DFT results

1. Cu2 P2 Sn1 (P-3m1, no. 164): SevenNet-0 (machine-learned potential) ΔH_f -0.05 eV/atom
2. MoMn2Al, (110) film, about 8 Å thick, with Ga for the outermost Al: DFT-LDA density of states N(E) averaged over approximately E_F ± 0.2 eV 0.868 states/eV per atom, near-E_F spin polarization -31.48 %, maximum local spin moment 1.750 μ_B
3. Ir1 Si1 Ta1 (110) (Pnma, no. 62), 9.7 Å thick film: HSE density of states N(E) averaged over approximately E_F ± 0.2 eV 0.377 states/eV per atom
4. Nb6PtAg (Pm-3): AM05 density of states N(E) averaged over approximately E_F ± 0.4 eV 1.073 states/eV per atom
5. Mo1 Se4 Ta1, Sb-on-Se substitution (Sb_Se) (next to 3 Ta) in a sheet, 1 out of 24: GGA-PBEsol substitution energy 2.15 eV
6. MnFeAu4Pd3 (Cm): r²SCAN ΔH_f -0.20 eV/atom
7. Al3 Cu2 Hf3 Rh1 (P31m, no. 157), Ag-on-Rh substitution (Ag_Rh), 1 out of 6: DFT-LDA density of states N(E) averaged over approximately E_F ± 0.4 eV 0.619 states/eV per atom
8. Ge3 Ru4 V1 (100) (I4/mmm, no. 139), 10.6 Å thick film: r²SCAN surface energy 1.38 J/m^2
9. AgAs2 (P21/c), (110) surface, 11.9 Å film: DFT-LDA work function φ 5.11 eV
10. PdPt3Ni4Sn8 (I4mm): vdW-DF2 ΔH_f -0.11 eV/atom
11. As2 La1 Li3 (10-10) (P-3m1, no. 164), 14.9 Å thick film: r²SCAN E_vac − E_VBM 4.09 eV
12. N5 Sc4 Y1 (I4/m, no. 87): GGA-PBEsol (remark: without LO-TO splitting) ω_max(Γ) 566 1/cm
13. Ni1 Ti1 (010) (Pnma, no. 62), 8.1 Å thick film: r²SCAN+rVV10 density of states N(E) averaged over approximately E_F ± 0.2 eV 1.026 states/eV per atom
14. Pu1 Te1 (110) (Fm-3m, no. 225), 10.9 Å thick film: GGA-PBEsol work function φ 3.12 eV
15. NaBiW2O8 (C2/m): HSE ΔH_f -1.99 eV/atom
16. Ag1 Au1 Cs10 O4 Te2 (I4/mmm, no. 139): GGA-PBEsol Cs5AgO2Te–Cs5AuO2Te mixing energy (P4/mmm endmembers as reference) 0.170 meV per atom
17. Cd2 Hg1 S6 Zn3 (P3m1, no. 156), neutral Cd vacancy (V_Cd) (site 1 of 2), relative to the pure elements, supercell of 36 atoms: GGA-PBEsol energy of formation 3.54 eV
18. Ge2 Ni2 Si2 Ti1 V1 (Fmmm, no. 69): r²SCAN+rVV10 (remark: doubtful: it includes the strain energy of another functional's geometry) ΔH_f -0.28 eV/atom
19. Cl6 Cs2 Na1 Ti1 (Fm-3m, no. 225): vdW-DF2 (remark: doubtful: it includes the strain energy of another functional's geometry) ΔH_f -2.15 eV/atom
20. Mo4 Rh1 V5 (101) (P4/mmm, no. 123), 11.9 Å thick film: r²SCAN+rVV10 surface energy 3.47 J/m^2
21. SrAuAs (P63/mmc): PET-MAD-S 1.6 (machine-learned potential) cell volume per atom 24.7 Å3/atom
22. In2 Ir1 Sr1, thin film exposing the (001) face, roughly 8 Å in thickness, outermost In sites occupied by Cd: rMS-RPBEl work function φ 3.46 eV
23. Fe15Co (Pm-3m), neutral Fe vacancy (site 4 of 4), 32-atom cell: r²SCAN mean outward NN displacement Δr around the defect -0.122 Å, largest displacement magnitude among host-lattice atoms 0.140 Å
24. Co1 Cu1 S2 (P21/m, no. 11): HSE calculated E_gap 1.10 eV
25. C5 Nb1 Si4 (P3m1, no. 156), neutral Si vacancy (V_Si) (site 4 of 4), supercell of 70 atoms: HSE density of states N(E) averaged over approximately E_F ± 0.4 eV 0.234 states/eV per atom
26. Fe1 P1 Ti1 (P-62m, no. 189): BLYP (remark: doubtful: it includes the strain energy of another functional's geometry) ΔH_f -0.81 eV/atom
27. SiSe (Cmc21), sheet, 2 layers: r²SCAN+D4 calculated E_gap 0.76 eV
28. N7 Sc4 Y3 (R-3m, no. 166), Ti-on-Y substitution (Ti_Y) (site 1 of 2), 1 out of 9: HSE calculated widest DOS gap near the Fermi level E_F 0.792 eV, calculated E_gap (HOMO-LUMO) 0.000 eV
29. Co1 Ni3 Sc4 (110) (P4/mmm, no. 123), 11.0 Å thick film: BEEF-vdW (remark: doubtful: it includes the strain energy of another functional's geometry) surface energy 1.45 J/m^2
30. Ge2 Hf1 Ti2 (P4/mbm, no. 127): r²SCAN ΔH_f -0.70 eV/atom
31. D022 MoNi3 (100), 7.1 Å thick film: EAM (force field) surface energy 1.83 J/m^2
32. Ga2 Ir1 Zr5 (I4/mmm, no. 139): r²SCAN cell volume per atom 19.2 Å3/atom